Calculated properties

Calculations on the PbSn2S2Se(0 0 1) surface in Cmc2_1 (film thickness 8.8 Å) with DFT (LDA) (remark: doubtful: it includes the strain energy of another functional's geometry) yield a surface energy of 0.28 J/m².
With DFT (LDA), we obtain for the Ta3Au2(0 0 1) surface in I4/mmm (film thickness 15.2 Å) (remark: doubtful: it includes the strain energy of another functional's geometry) a surface energy of 2.07 J/m².
Calculations on the Fe3Al2(0 1 0) surface in Fdd2 (film thickness 12.3 Å) with MEAM (force field) (remark: doubtful: the cells may differ in a second way, such as a distortion that only some of them made, so their differences needn't come from the stated change) yield a surface energy of 1.89 J/m².
Calculations on the Pb2SeTe(0 1 0) surface in Pmn2_1 (film thickness 12.6 Å) with DFT-PBEsol yield a surface energy of 0.20 J/m².
With DFT-r2SCAN, we obtain for the Ir2Co(0 0 1) surface in C2/m (film thickness 12.0 Å) a surface energy of 2.92 J/m².
Calculations on the (11-20) surface of Co2MoSi3 in R3m (3.8 Å film) with MACE-MPA-0 (machine-learned potential) yield a surface energy of 1.83 J/m².
Calculations on the BaRh2Sn(10-10) surface in P6_3/mmc (film thickness 11.8 Å) with PET-OMAD-S (machine-learned potential) yield a surface energy of 1.31 J/m².
With DFT-PBEsol, we obtain for the Zr2CoS4(0 1 0) surface in Cm (film thickness 8.9 Å) a surface energy of 1.04 J/m².
Calculations on the Sc2TiZn3(1 1 0) surface in P4/mmm (film thickness 4.6 Å) with GAM (remark: doubtful: it includes the strain energy of another functional's geometry) yield a surface energy of 1.65 J/m².
Calculations on the TiNb3CN3(11-20) surface in R3m (film thickness 4.6 Å) with PET-MAD-S 1.6 (machine-learned potential) yield a surface energy of 2.89 J/m².
With DFT (LDA), we obtain for the Ga3Al2P4Sb(11-20) surface in R3m (film thickness 7.9 Å) (remark: doubtful: it includes the strain energy of another functional's geometry) a surface energy of 0.84 J/m².
With EAM (force field), we obtain for the Fe4CoPd2Ni(1 1 0) surface in P4mm (film thickness 5.6 Å) a surface energy of 1.70 J/m².